{"compound": "α-cristobalite SiO2(101) surface with 4.9 single silanol groups per nm²", "system": "C atom (in C4H11HfO3; bonded to 3 H and C; one of 2 alike) of the adsorbed product of the step O-Hf(OEt)3* + H2O → O-Hf(OH)(OEt)2* + EtOH (earlier: Hf(OEt)4 monomer binds at O-H and loses OEt as EtOH), coverage 0.61 × 10¹⁴ cm⁻²", "method": "PBEsol ΔSCF on r2SCAN+rVV10 geometries", "remark": "not checked against measurements; the product may have lower forms", "core-level C 1s binding-energy shift (relative to C bonded to 3 H and C in gaseous Hf(OEt)4) [eV]": -0.12}